First-principles data

[ωB97M-V/SMD//B3LYP-D4 with no outer waters] the aqueous conversion of [Ni(C3H2O4)(OH)(H2O)3]⁻ (octahedral, triplet, ligand bound by 2 carboxyl O) to [Ni(C3H2O4)(OH)(H2O)2]⁻ (square pyramidal, triplet, ligand bound by 2 carboxyl O), balanced by liquid water; ligand, in any protonation state: malonate (remark: not checked against measurements): standard Gibbs energy difference (products − reactants) at 25 °C = 7.5 kJ/mol
[PBE0-D3(BJ)/SMD//B3LYP-D4 with no outer waters] the aqueous conversion of [Zr(NH2O)(OH)(H2O)5]²⁺ (distorted dodecahedral, singlet, ligand bound by 1 O on N and 1 amine N) to [Zr(NH2OH)(OH)2(H2O)4]²⁺ (pentagonal bipyramidal, singlet, ligand bound by 1 O on N, protonated at amine N), balanced by liquid water; ligand, in any protonation state: hydroxylamine (remark: not checked against measurements): standard Gibbs energy difference (products − reactants) at 25 °C = 3.0 kJ/mol
[LC-ωPBE-D3(BJ)/SMD//B3LYP-D4 with no outer waters] the aqueous conversion of [Fe(NH2OH)(H2O)5]²⁺ (octahedral, quintet, ligand bound by 1 O on N, protonated at amine N) to [Fe(NH2OH)(H2O)5]²⁺ (octahedral, quintet, ligand bound by 1 O on NH, protonated at coordinated O on N), ligand, in any protonation state: hydroxylamine (remark: not checked against measurements): standard Gibbs energy difference (products − reactants) at 25 °C = 21.1 kJ/mol
[r2SCAN-D4/SMD//B3LYP-D4 with no outer waters] the aqueous conversion of [AlF3(OH)]⁻ (tetrahedral, singlet) to [AlF3(OH)(H2O)]⁻ (trigonal bipyramidal, singlet), balanced by liquid water (remark: not checked against measurements): standard Gibbs energy difference (products − reactants) at 25 °C = 23.2 kJ/mol